Simulation summary

LDA gives GeSn$_{4}$C$_{5}$ in R3m a N(E) within ~0.2 eV of E$_{F}$ of 0.179 states/eV per atom.
r2SCAN predicts that TiTa2CN2 in P-6m2 has a N(E) within ~0.2 eV of E$_{F}$ of 0.342 states/eV per atom, a degree of spin polarisation around E$_{F}$ of -4.21 % and a maximum local spin moment of 0.732 μ_B.
optB88-vdW predicts that MgY$_{4}$ScRh$_{2}$ in R$\bar{3}$m has a N(E) within ~0.2 eV of E$_{F}$ of 0.916 states/eV per atom.
PBEsol+SOC predicts that TaP in Fm$\bar{3}$m has a N(E) within ~0.2 eV of E$_{F}$ of 0.693 states/eV per atom.
PBEsol predicts that Cs$_{2}$Sn$_{2}$PtS$_{4}$ in Fmmm has a N(E) within ~0.2 eV of E$_{F}$ of 0.634 states/eV per atom.
PBE predicts that Pt$_{2}$GeSi in Pmc2$_{1}$ (uniaxial strain ∥ [001]: -1.2%) has a N(E) within ~0.2 eV of E$_{F}$ of 0.238 states/eV per atom.
vdW-DF-cx gives TaWSSe$_{3}$ in P3m1 (uniaxial strain ∥ [11$\bar{2}$0]: -1%) a N(E) within ~0.2 eV of E$_{F}$ of 0.436 states/eV per atom.
PBE gives MnFe$_{2}$CoNi$_{2}$ in P2/m (remark: doubtful) a N(E) within ~0.2 eV of E$_{F}$ of 0.702 states/eV per atom.
PBEsol gives DyFePd$_{4}$ in P$\bar{6}$m2 a N(E) within ~0.2 eV of E$_{F}$ of 1.676 states/eV per atom, a degree of spin polarisation around E$_{F}$ of -71.65 % and a maximum local spin moment of 4.578 μ_B.
PBE predicts that Ba$_{2}$TiNbS$_{6}$ in P$\bar{3}$m1 (-2.4% [1$\bar{1}$00] uniaxial strain, lateral dimensions fixed) (remark: doubtful) has a N(E) within ~0.2 eV of E$_{F}$ of 0.111 states/eV per atom.
PBE+D3(BJ) gives PbGe$_{3}$ in P3m1 a N(E) within ~0.2 eV of E$_{F}$ of 0.167 states/eV per atom, an avg. Fermi velocity v$_{F}$ of 4.391 10⁵ m/s, an isotropic shear modulus μ (Hill approximation) of 25.91 GPa, an isotropic Young's modulus in the Voigt–Reuss–Hill (VRH) scheme of 64.23 GPa, a c$_{11}$ of 74.82 GPa and a c$_{12}$ of 24.24 GPa.
PW91 predicts that MnCoB$_{8}$ in P2/m has a N(E) within ~0.2 eV of E$_{F}$ of 0.357 states/eV per atom, a degree of spin polarisation around E$_{F}$ of -4.65 % and a maximum local spin moment of 0.584 μ_B.